{"formula": "the reaction Rh(CH2CHCH2)3* → Rh(CH2CHCH2)2* + CH2CHCH2* on Rh(111) precovered with 10.2 O per nm²", "case": "1.57 nm² cell", "xc": "optB88-vdW//rev-vdW-DF2", "remark": "the same calculation in rev-vdW-DF2 missed its lab check on clean surfaces' barriers; the path may rise further; any barrier to entering the layer is left out; only an estimate, as no saddle converged", "energy of the transition state relative to the gas-phase reactant [eV]": -1.33}
{"formula": "H loss from SiH₄* to give SiH₃* and H* on the Si-terminated (112) facet of tetragonal-phase MoSi₂ already carrying 12.1 O adatoms per nm²", "case": "surface cell area 1.24 nm²", "xc": "RPBE//rev-vdW-DF2", "remark": "the layer has a lower arrangement that the search missed; the barrier may be too high, as the path starts above the reactants' lowest state; the surface itself rearranges; the layer rearranges into a higher form than its reference, and a lower one may exist; may include a further rebuilding of the surface", "energy of the transition state relative to the gas-phase reactant [eV]": 1.14}
{"formula": "the reaction Ru(acac)2(CO)2* → Ru(CH3C(O)CHC(CH2)O)(acac)(CO)2* + H* on Ru(0001) precovered with 5.0 H per nm²", "case": "1.59 nm² cell, acac: acetylacetonate", "xc": "optB88-vdW//rev-vdW-DF2", "remark": "the same calculation in rev-vdW-DF2 missed its lab check on clean surfaces' barriers; the search may have missed a lower arrangement of the layer; any barrier to entering the layer is left out", "energy of the transition state relative to the gas-phase reactant [eV]": -2.54}
{"formula": "the reaction AlH2(acac)* → AlH2* + acac* on Ir(111)", "case": "acac: acetylacetonate", "xc": "r2SCAN+rVV10//rev-vdW-DF2", "remark": "the same calculation in rev-vdW-DF2 missed its lab check; the path may rise further; the barrier may be far too high, as the path may not begin at the reactant's lowest pose; only an estimate, as no saddle converged", "energy of the transition state relative to the gas-phase reactant [eV]": -0.49}
{"formula": "the reaction Ir(C2H4)2(Cp)* → Ir(cyclo[CCHCHCHCH])(C2H4)2* + H* on Si-terminated IrSi(011) (axes b < a < c)", "xc": "optB88-vdW//rev-vdW-DF2", "remark": "the same calculation in rev-vdW-DF2 missed its lab check", "energy of the transition state relative to the gas-phase reactant [eV]": -0.53}
{"formula": "the reaction AlH2Cl* → AlHCl* + H* on Al-terminated γ-TiAl(110)", "xc": "optB88-vdW//rev-vdW-DF2", "remark": "the same calculation in rev-vdW-DF2 missed its lab check", "energy of the transition state relative to the gas-phase reactant [eV]": -1.87}
{"formula": "the reaction CH3NH2* → CH3* + NH2* on Si-terminated NbSi2(10-12)", "xc": "optB88-vdW//rev-vdW-DF2", "remark": "the same calculation in rev-vdW-DF2 missed its lab check", "energy of the transition state relative to the gas-phase reactant [eV]": 0.57}
{"formula": "*SiF₃CH₃ → *CH₃ + *SiF₃ on the Si-terminated (111) facet of CoSi₂", "xc": "RPBE//rev-vdW-DF2", "energy of the transition state relative to the gas-phase reactant [eV]": 2.56}
{"formula": "reaction Mo((CH3)3CN)2(N(CH3)2)2* → Mo(CH3C(CH2)(CH3)N)((CH3)3CN)(N(CH3)2)2* + H* on Mo(110) precovered with 9.1 O per nm²", "case": "surface cell area 1.75 nm²", "xc": "rev-vdW-DF2", "remark": "this method missed its lab check on clean surfaces' barriers", "energy of the transition state relative to the gas-phase reactant [eV]": -1.70, "energy of the transition state less that on the clean surface, both relative to the gas [eV]": 2.22}
{"formula": "the reaction HBr* → Br* + H* on Si-terminated C54-TiSi2(111) precovered with 18.4 Si per nm²", "case": "1.36 nm² cell", "xc": "r2SCAN+rVV10//rev-vdW-DF2", "remark": "the same calculation in rev-vdW-DF2 missed its lab check on clean surfaces' barriers; the surface itself rearranges; the layer rearranges into a lower form than its reference; the layer is metastable; a lower path, on which other bonds change too, may exist", "energy of the transition state relative to the gas-phase reactant [eV]": -0.47}
{"formula": "the reaction SiCl3N(C(CH3)(NCH(CH3)2))(CH(CH3)2)* → SiCl2N(C(CH3)(NCH(CH3)2))(CH(CH3)2)* + Cl* on Ni/Si-terminated NiSi(111)", "xc": "RPBE//rev-vdW-DF2", "energy of the transition state relative to the gas-phase reactant [eV]": 2.08}
{"formula": "the reaction Cu(acac)2* → Cu(CH3C(O)CHC(CH2)O)(acac)* + H* on Al-terminated θ-CuAl2(001) precovered with 2.7 C2H5 per nm²", "case": "1.83 nm² cell, acac: acetylacetonate", "xc": "r2SCAN+rVV10//rev-vdW-DF2", "remark": "the same calculation in rev-vdW-DF2 missed its lab check on clean surfaces' barriers; the surface itself rearranges", "energy of the transition state relative to the gas-phase reactant [eV]": -3.80, "energy of the transition state less that on the clean surface, both relative to the gas [eV]": -0.44}
{"formula": "the reaction SiH3I* → SiH2I* + H* on Si/Ti-terminated Ti5Si3(0001)", "xc": "optB88-vdW//rev-vdW-DF2", "remark": "the same calculation in rev-vdW-DF2 missed its lab check; the program warned about an electronic state; the barrier may be too low, as DFT didn't follow the whole path; it probably has a faster way to split", "energy of the transition state relative to the gas-phase reactant [eV]": -2.38}
{"formula": "the reaction CO2* → CO* + O* on Al/Ni-terminated NiAl(110) precovered with 4.3 CO per nm²", "case": "0.94 nm² cell", "xc": "optB88-vdW//rev-vdW-DF2", "remark": "the same calculation in rev-vdW-DF2 missed its lab check on clean surfaces' barriers; any barrier to entering the layer is left out; the saddle is mainly another motion than the bond's breaking", "energy of the transition state relative to the gas-phase reactant [eV]": -0.31}
{"formula": "the reaction AlH2Cl* → AlHCl* + H* on Al/Ir-terminated IrAl(110)", "xc": "optB88-vdW//rev-vdW-DF2", "remark": "the same calculation in rev-vdW-DF2 missed its lab check", "energy of the transition state relative to the gas-phase reactant [eV]": -3.27}
{"formula": "the reaction Al(CH2CHCH2)(C2H5)2* → Al(CH2CHCH2)(C2H5)* + C2H5* on Al/Co-terminated CoAl(110)", "xc": "rev-vdW-DF2", "remark": "this method missed its lab check; close to its periodic image, so may depend on the cell's size; the barrier may be far too high, as the path may not begin at the reactant's lowest pose; the path may not begin at the reactant's pose", "energy of the transition state relative to the gas-phase reactant [eV]": -2.51}
{"formula": "CH₃CH(CH₃)CH₃* → CH₃C(CH₃)CH₃* + H* on the Mo/N-terminated β-Mo₂N(001) surface", "xc": "RPBE//rev-vdW-DF2", "energy of the transition state relative to the gas-phase reactant [eV]": 1.48}
{"formula": "ScCl₃(ad) → ScCl₂(ad) + Cl(ad) on Al/Sc-terminated Al₃Sc(111) precovered with 16.4 × 10¹⁴ Al atoms/cm²", "case": "surface cell area 1.16 nm²", "xc": "RPBE//rev-vdW-DF2", "remark": "the barrier may be too high, as the path starts above the reactants' lowest state; the surface itself rearranges; the layer rearranges into a lower form than its reference", "energy of the transition state relative to the gas-phase reactant [eV]": -0.82, "energy of the transition state less that on the clean surface, both relative to the gas [eV]": 0.29}
{"formula": "the reaction SiClI3* → SiI3* + Cl* on Si-terminated tetragonal WSi2(112)", "xc": "r2SCAN+rVV10//rev-vdW-DF2", "remark": "the same calculation in rev-vdW-DF2 missed its lab check", "energy of the transition state relative to the gas-phase reactant [eV]": -0.55}
{"formula": "SiCl₃I* → SiCl₃* + I* on the Si-terminated Mo₃Si(110) surface", "xc": "RPBE//rev-vdW-DF2", "remark": "DFT didn't follow the whole path", "energy of the transition state relative to the gas-phase reactant [eV]": 0.54}
{"formula": "bond scission step c-[C(CH₃)CH₂CH₂CH₂CH]* → c-[C(CH₃)CH₂CH₂CHCH]* + H* on the Sc/Si termination of ScSi(010) (lattice constants c < a < b)", "xc": "RPBE//rev-vdW-DF2", "remark": "the program warned about an electronic state", "energy of the transition state relative to the gas-phase reactant [eV]": 1.02}
{"formula": "reaction Ru(CO)4* → Ru(CO)3* + CO* on Al-terminated RuAl(100) precovered with 3.7 C2H5 per nm²", "case": "surface cell area 1.07 nm²", "xc": "optB88-vdW//rev-vdW-DF2", "remark": "the same calculation in rev-vdW-DF2 missed its lab check on clean surfaces' barriers; the layer rearranges into a higher form than its reference, and a lower one may exist", "energy of the transition state relative to the gas-phase reactant [eV]": -2.21, "energy of the transition state less that on the clean surface, both relative to the gas [eV]": 0.87}
{"formula": "the reaction BH2OCH(CH2N(CH3)2)(CH3)* → dmap* + BH2* on Cu(111)", "case": "dmap: 1-dimethylamino-2-propoxide", "xc": "RPBE//rev-vdW-DF2", "energy of the transition state relative to the gas-phase reactant [eV]": 2.29}